{"formula": "WMo₃S₈", "sg": "P6̄m2", "xc": "GFN1-xTB (tight binding)", "remark": "doubtful: it relaxed to a cell whose proportions differ from the given one's by over 8%", "cell volume per atom [A^3/atom]": 18}